{"compound": "ordered CaIn0.8Al0.2", "space_group": "P4/mmm, tetragonal", "method": "r2SCAN", "E_f [eV atom⁻¹]": -0.50}